DFT results

Task: estimate the r2SCAN with half a core hole result for a random O atom in InGaZnO4 with an amorphous structure (defect-free) (remark: such values missed their lab check; a learned potential made the glass).
Answer: onset of the O K-edge absorption (where the cross-section reaches 0.25 Mb, with 1 eV broadening, calibrated to ZnO's measured peak, mean over 64 sites) 532.08 eV, onset of the O K-edge absorption (where the cross-section reaches 0.25 Mb, with 1 eV broadening, calibrated to ZnO's measured peak, lowest of 64 sites) 531.03 eV, onset of the O K-edge absorption (where the cross-section reaches 0.25 Mb, with 1 eV broadening, calibrated to ZnO's measured peak, highest of 64 sites) 533.19 eV, scatter (1σ) of the onset of the O K-edge absorption (over 64 sites) 0.51 eV, onset of the O K-edge absorption (where the cross-section reaches 0.25 Mb, with 1 eV broadening, calibrated to ZnO's measured peak, mean over the 5 sites where it's bonded to 2 Ga and 1 Zn) 532.81 eV and onset of the O K-edge absorption (where the cross-section reaches 0.25 Mb, with 1 eV broadening, calibrated to ZnO's measured peak, mean over the 6 sites where it's bonded to 2 In, 1 Ga and 1 Zn) 531.93 eV